- H-passivated Si(100)-2×1 with each dimer atom bonded to one H, reaction Si-H* + GeH4 → Si-GeH3* + H2, 1.18 nm² cell: optB88-vdW//r2SCAN+rVV10 (remark: r2SCAN+rVV10 missed its lab check on barriers; a lower path may exist) activation barrier (from the adsorbed state) 2.21 eV, transition-state energy (relative to the separated reactants) 1.94 eV
- ZrO₂ in the amorphous state, reaction Zr-O + H2O → Zr-OH + H-O of one molecule with one Zr-O bond, at one 2.05 Å bond picked as typical, with the attacked Zr bonded to 6 O, and the leaving O to 3 Zr at angles of 99° and 125° to the bond: PBE0-D3(BJ) on r2SCAN+rVV10 geometries (remark: barely checked against measurements; a learned potential made the glass; other bonds change too; probably about 0.2 eV too low, to judge by coupled cluster on molecules; the search is unsure in glasses with a metal; includes the molecule's move from another atom, where it may react more easily; the attacked bond doesn't fully break) activation barrier (from the molecule's lowest state beside the bond) 0.87 eV
- clean (100)-oriented TiN surface, reaction [C4H9O3P]H* + HfCl4 → [C4H9O3P]HfCl3* + HCl at a full inhibitor layer of butylphosphonic acid (bound by BuPO3H2 → PC4H10O3* + ½ H2; 5.6 per nm²), 1.78 nm² cell: rev-vdW-DF2//r2SCAN+rVV10 (remark: not checked against measurements; from a constrained structure, not a true saddle; its electronic state is in doubt) activation barrier (from the adsorbed state) 5.15 eV
- Si0.5Ge0.5(100)-(2×1), with one Cl on each dimer atom, etch step (*Ge)(*Si)(*SiCl)GeCl + HCl(g) → (*Ge)(*SiCl)GeCl2 + *SiH (HCl breaking the Ge-Si back bond), at the Ge that starts bonded to Cl at 2.16, Si at 2.41, Si at 2.47 and Ge at 2.44 Å, whose 2.41 Å bond breaks, 1.22 nm² cell: rev-vdW-DF2//r2SCAN+rVV10 (remark: r2SCAN+rVV10 missed its lab check on barriers; a higher saddle may lie on the way; a lower path may exist; one random arrangement of the alloy; other bonds change too) activation barrier (from the adsorbed state) 1.67 eV, transition-state energy (relative to the separated reactants) 1.52 eV, overall barrier (largest rise from any state to a later one) 1.67 eV
- Cl-covered Ge(001)-2×1, reaction H2(g) + Cl* → H* + HCl(g) (exchange with a surface group; the two bonds swap partners) at a surface Ge atom, 2.56 nm² cell: ωB97M-V//r2SCAN+rVV10 with a CCSD(T) cluster correction (remark: not checked against measurements) activation barrier (from the adsorbed state) 1.87 eV, transition-state energy (relative to the separated reactants) 1.83 eV, reverse barrier (from the adsorbed products) 1.54 eV
- fluorinated wurtzite ZnO(10-10), with 11.9 F per nm², ligand transfer F* + SiBr4 → Br* + SiFBr3, which hands Br to a top Zn atom (originally bonded to 4 F and 1 O), 1.34 nm² cell: RPBE//r2SCAN+rVV10 (remark: r2SCAN+rVV10 missed its lab check on barriers; the surface is metastable, as it has a lower form) activation barrier (from the adsorbed state) 0.82 eV, transition-state energy (relative to the separated reactants) 1.28 eV, reverse barrier (from the adsorbed products) 1.83 eV, overall barrier (largest rise from any state to a later one, desorption included) 1.28 eV
- methylated amorphous SiO2 (a model of SiOCH), with 2.8 Si-CH3 and 1.4 OH per nm², reaction OH* + nPrCOOH → C4H7O2* + H2O (nPrCOOH = butanoic acid), 1.45 nm² cell: rev-vdW-DF2//r2SCAN+rVV10 (remark: r2SCAN+rVV10 missed its lab check on barriers; one patch of a glass that a learned potential made; the slab may have a lower form) activation barrier (from the adsorbed state) 0.83 eV, transition-state energy (relative to the separated reactants) -0.08 eV
- Si(001)-2x1:Cl containing one C atom in the subsurface position right below the reaction site, reaction H(g) + Cl* → HCl(g) (abstraction by a radical) at a surface Si atom, 2.36 nm² cell: HSE06-D3(BJ)//r2SCAN+rVV10 with a CCSD(T) cluster correction (remark: r2SCAN+rVV10 missed its lab check on barriers) activation barrier (from the adsorbed state) 0.57 eV, transition-state energy (relative to the separated reactants) 0.55 eV, reverse barrier (from the adsorbed products) 1.08 eV, overall barrier (largest rise from any state to a later one, desorption included) 0.57 eV
- α-AlF3(01-12) with one added AlF3 unit, ligand transfer F* + SiCl(CH3)3 → Cl* + SiF(CH3)3, which hands Cl to the added Al atom (originally bonded to 5 F), 1.92 nm² cell: r2SCAN+rVV10 (remark: this method missed its lab check on barriers; the barrier may be largely the molecule's release from another site) activation barrier (from the adsorbed state) 1.86 eV, transition-state energy (relative to the separated reactants) 0.71 eV, reverse barrier (from the adsorbed products) 1.47 eV, overall barrier (largest rise from any state to a later one, desorption included) 1.86 eV
- a-Ta₂O₅ with a surface OH coverage of 4.7 per nm², reaction O-H* + MoO2Br2 → O-MoOBr2(OH)*, 1.27 nm² cell: r2SCAN+rVV10 (remark: this method missed its lab check on barriers; a higher saddle may lie on the way; includes a surface proton's move; one patch of a glass that a learned potential made; other bonds change too; the slab has a lower form) activation barrier (from the adsorbed state) 0.18 eV
- a-Si₃N₄ slab terminated by NH₂ (4.3 nm⁻²) and NH (4.3 nm⁻²), reaction [C2H3O2]* + MoO2(acac)2 → acac* + [C2H3O2]MoO2(acac) (MoO2(acac)2 = bis(acetylacetonato)dioxomolybdenum) at a full inhibitor layer of acetic acid (bound by AcOH + NH2* → C2H3O2* + NH3; 4.3 per nm²), less one molecule per cell,, 1.16 nm² cell: HSE06-D3(BJ)//r2SCAN+rVV10 (remark: not checked against measurements; a higher saddle may lie on the way; a structure isn't fully relaxed; crowded by its periodic images; from a constrained structure, not a true saddle; its edge-sharing tetrahedra may be unusually reactive; one patch of a glass that a learned potential made; the slab has a lower form) activation barrier (from the adsorbed state) 3.69 eV
- bare platinum(111), reaction BuPO3H2 → O2P(OH)Bu* + H* (by O-H scission; BuPO3H2 = butylphosphonic acid), 1.07 nm² cell: r2SCAN+rVV10 (remark: this method missed its lab check on barriers; its electronic state is in doubt) activation barrier (from the adsorbed state) 0.66 eV, transition-state energy (relative to the separated reactants) -0.97 eV
- HfO₂ in the amorphous state, reaction Hf-O + NH3 → Hf-NH2 + H-O of one molecule with one Hf-O bond, at one 1.92 Å bond picked for a low transition state and for a low product, with the attacked Hf bonded to 7 O, and the leaving O to 2 Hf at an angle of 113° to the bond: r2SCAN on r2SCAN+rVV10 geometries (remark: barely checked against measurements; a learned potential made the glass; other bonds change too; probably about 0.2 eV too low, to judge by coupled cluster on molecules; the search is unsure in glasses with a metal; includes the molecule's move from another atom, where it may react more easily; the attacked bond doesn't fully break) activation barrier (from the molecule's lowest state beside the bond) 0.72 eV
- bare Cu(111), reaction 2 CH3SO3* → C2H6SO3* + SO3* at a full inhibitor layer of methanesulfonic acid (bound by MeSO3H → CH3SO3* + ½ H2; 5.4 per nm²), 1.48 nm² cell: rev-vdW-DF2//r2SCAN+rVV10 (remark: r2SCAN+rVV10 missed its lab check on layers' densities and losses) activation barrier 1.80 eV
- HfSiO₄ in the amorphous state, reaction Si-O + H2O → Si-OH + H-O of one molecule with one Si-O bond, at one 1.68 Å bond picked for a low product, with the attacked Si bonded to 4 O, and the leaving O to 2 Si at an angle of 130° to the bond: r2SCAN on r2SCAN+rVV10 geometries (remark: barely checked against measurements; a learned potential made the glass; other bonds change too; probably about 0.2 eV too low, to judge by coupled cluster on molecules; the search is unsure in glasses with a metal; includes the molecule's move from another atom, where it may react more easily) activation barrier (from the molecule's lowest state beside the bond) 3.16 eV
- hydroxylated α-Al2O3(0001), with 15.3 bridging OH per nm², reaction O-H* + MgCp2 → O-Mg(C5H5)* + CpH (first ligand exchange), 1.37 nm² cell: ωB97M-V//r2SCAN+rVV10 (remark: r2SCAN+rVV10 missed its lab check on barriers; a higher saddle may lie on the way) activation barrier (from the adsorbed state) 0.70 eV, transition-state energy (relative to the separated reactants) -0.41 eV, reverse barrier (from an intermediate) 0.85 eV, overall barrier (largest rise from any state to a later one, desorption included) 0.91 eV